compound & symmetry & system & method & theoretical band gap [eV] \\
\hline
Nb3Zn2In & P4/mmm & - & GGA-PBEsol & 0.00 \\
tetragonal Pd₂RhAl & P4/mmm & - & r²SCAN & 0.00 \\
IrAlO4 & Cmmm & - & HSE & 0.00 \\
In2C3N6 & C2/m & +3% uniaxial strain along [100] & r2SCAN+D4 & 1.15 \\
monoclinic AgBS₂ & C2/c & -2% biaxial strain in the (001) plane & r2SCAN+rVV10 & 1.81 \\
tetragonal Pd₃FeZn₂ & P4/mmm & on the lattice of Pd3FeCu2 & HSE & 0.00 \\
tetragonal PdNiAgSn & I4̄m2 & - & revTPSS & 0.00 \\
Ru2IrNi2Al5 & P4mm & +3% uniaxial strain along [100] & rVV10 & 0.00 \\